[ωB97M-V/C-PCM//B3LYP-D4] aqueous-phase Si–H scission by OH⁻ in the SiH(SiH3)2-H cluster model of Si, 6 further explicit waters, etchant at 1 mol/L, associative path (remark: this method missed its lab check; the change with temperature is unreliable): log10 of the pseudo-first-order Eyring rate constant per bond in s⁻¹ at 80 °C and 1 mol/L etchant = 0.6